Within r2SCAN + spin-orbit coupling + Boltzmann transport with a constant relaxation time, ZrNi4Zn [F-43m, no. 216] (structure optimized with r2SCAN) (remark: the same calculation in r2SCAN missed its lab check on Hall coefficients for a constant mean free path) is found to have an initial slope dρ_H/dB of the ordinary Hall resistivity at 295 K (negative if electron-like) of 3.67 ×10⁻¹⁰ m³/C.
CaSn [Cmcm, no. 63] (r2SCAN cell and atomic positions, with b > a > c) was studied in HSE06 + Boltzmann transport with a constant relaxation time (remark: the same calculation in r2SCAN missed its lab check on Hall coefficients for a constant mean free path; a component's sign depends on the scattering that is assumed), where its 295 K ordinary Hall coeff. (low field, B along a, − for electrons, + for holes) equals -9.12 ×10⁻¹⁰ m³/C, its ordinary R_H at 295 K (H ∥ b, low-field limit, negative if electron-like) equals 7.32 ×10⁻¹⁰ m³/C, its low-field ordinary R_H (295 K, H ∥ c) equals 0.990 ×10⁻¹⁰ m³/C and its orientationally averaged weak-field ordinary Hall coefficient at 295 K equals -0.269 ×10⁻¹⁰ m³/C.